Calculated properties

Formula & Case & Theory & Remark & E$_{th}$ (thermochemical, 0 K) [eV] \\
\hline
gas-phase dissociative electron attachment e⁻ + Bi(vinyl) → Bi⁻ + C2H3 & - & PBE0-D3(BJ)//ωB97X-D3(BJ) & not checked against measurements & 1.06 \\
gas-phase dissociative ionization e⁻ + SiEt3 → SiEt2⁺ + C2H5 + 2 e⁻ & - & PBE0-D3(BJ)//ωB97X-D3(BJ) & not checked against measurements & 9.92 \\
the gas-phase dissociative electron attachment e⁻ + Hf(OH)3 → Hf(OH)2 + OH⁻ & - & ωB97M-V//ωB97X-D3(BJ) & not checked against measurements & 3.63 \\
gas-phase dissociative electron attachment e⁻ + Sc(vinyl)Cl2 → ScCl2 + C2H3⁻ & - & ωB97M-V//ωB97X-D3(BJ) & not checked against measurements; unsure, as CCSD(T) disagrees & 2.81 \\
gas-phase dissociative ionization e⁻ + AlPhCl2 → AlPhCl⁺ + Cl + 2 e⁻ & - & CCSD(T)//ωB97X-D3(BJ) & not checked against measurements & 11.96 \\
dissociative electron attachment to gas-phase AsH$_{2}$ yielding H⁻ and AsH & - & PBE0-D3(BJ)//ωB97X-D3(BJ) & not checked against measurements & 2.29 \\
H atom elimination from HOCH$_{2}$CH$_{2}$OH upon gas-phase electron capture to leave the HOCH$_{2}$CH$_{2}$O⁻ anion & parent molecule: ethylene glycol & CCSD(T)//ωB97X-D3(BJ) & not checked against measurements & 2.20 \\
gas-phase dissociative electron attachment e⁻ + GaMe2(StBu) → GaMe2 + StBu⁻ & - & B2GP-PLYP-D3(BJ)//ωB97X-D3(BJ) & not checked against measurements & 1.68 \\
gas-phase dissociative ionization e⁻ + Et2S2 → CH3CH2SSCH2CH2⁺ (rearranged) + H + 2 e⁻ & parent molecule: diethyl disulfide & CCSD(T)//ωB97X-D3(BJ) & not checked against measurements & 10.50 \\
gas-phase ion-pair formation e⁻ + Te(iPr)Cl → TeCl⁻ + iPr⁺ + e⁻ & - & B2GP-PLYP-D3(BJ)//ωB97X-D3(BJ) & not checked against measurements & 7.17 \\
gas-phase dissociative electron attachment e⁻ + LiMe → Li + CH3⁻ & - & r²SCAN-D4//ωB97X-D3(BJ) & not checked against measurements & 1.90 \\
gas-phase dissociative electron attachment e⁻ + SnCl2(OtBu) → SnCl2⁻ + OtBu & - & ωB97M-V//ωB97X-D3(BJ) & not checked against measurements & -0.19 \\
the gas-phase dissociative ionization e⁻ + TiOF2 → TiF2⁺ + O + 2 e⁻ & - & PBE0-D3(BJ)//ωB97X-D3(BJ) & not checked against measurements & 14.37 \\
the gas-phase ion-pair formation e⁻ + Hdmamp → (CH3)2NCH2C(CH3)2⁺ (rearranged) + OH⁻ + e⁻ & parent molecule: 1-dimethylamino-2-methyl-2-propanol & PBE0-D3(BJ)//ωB97X-D3(BJ) & not checked against measurements & 7.76 \\
the gas-phase ion-pair formation e⁻ + BCl2(NH2) → BCl2⁺ + NH2⁻ + e⁻ & - & B2GP-PLYP-D3(BJ)//ωB97X-D3(BJ) & not checked against measurements & 12.38 \\
O atom elimination from SeO(OH)$_{2}$ upon gas-phase electron capture to leave the Se(OH)$_{2}$⁻ anion & - & B2GP-PLYP-D3(BJ)//ωB97X-D3(BJ) & not checked against measurements & 3.33 \\